Computed values

compound, space group, system, theory, remark, surface energy [J/m2]
Ru3Ir2Ni, "P3m1, no. 156", "(11-20) surface plane, t_film = 4.0 Å", r2SCAN, -, 3.14
RbCu2I3, "Pnma, no. 62", "(100) surface plane, t_film = 13.9 Å", PBEsol+D3(BJ), doubtful: it includes the strain energy of another functional's geometry, 0.20
KAsF6, C2/m, "(010) surface, 11.5 Å film", vdW-DF3-opt1, doubtful: it includes the strain energy of another functional's geometry, 0.15
CuIn2AsS2, "I-4m2, no. 119", "(100) surface plane, t_film = 6.1 Å", MACE-MPA-0+D3(BJ) (machine-learned potential), -, 0.70
YMn2Ga4, "I4/mmm, no. 139", "(101) surface plane, t_film = 12.1 Å", PBEsol, -, 1.35
KGeNO, "Pca21, no. 29", "(100) surface plane, t_film = 8.6 Å", PBEsol, -, 0.86
Pt3Cu2, "R-3m, no. 166", "(0001) surface plane, t_film = 10.8 Å", MEAM (force field), -, 1.23
Cs4KAu5, "P4/mmm, no. 123", "(110) surface plane, t_film = 5.9 Å", r2SCAN, -, 0.19
Ti2ZnSn, "I4/mmm, no. 139", "(100) surface plane, t_film = 8.0 Å", MACE-MPA-0 (machine-learned potential), -, 1.37
Y2IrNi, "Amm2, no. 38", "(010) surface plane, t_film = 7.7 Å", PET-OMat-S (machine-learned potential), -, 1.17
HfTaGe, I4/mmm, "(001) surface, 14.6 Å film", WC, doubtful: it includes the strain energy of another functional's geometry, 1.89
NaTl2AlF6, Fm-3m, "(110) surface, 8.8 Å film", vdW-DF3-opt2, doubtful: it includes the strain energy of another functional's geometry, 0.47
Sn4PSe3, "I4/mmm, no. 139", "(100) surface plane, t_film = 14.5 Å", HSE06, doubtful: it includes the strain energy of another functional's geometry, 0.18
Ag6InAl, "R-3, no. 148", "(11-20) surface plane, t_film = 7.6 Å", r2SCAN, -, 0.87
TaPdZn2, "P4/mmm, no. 123", "(110) surface plane, t_film = 6.1 Å", optB86b-vdW, doubtful: it includes the strain energy of another functional's geometry, 2.01
BiSO3F, "P21/m, no. 11", "(100) surface plane, t_film = 9.1 Å", HSEsol+SOC, doubtful: it includes the strain energy of another functional's geometry, 0.12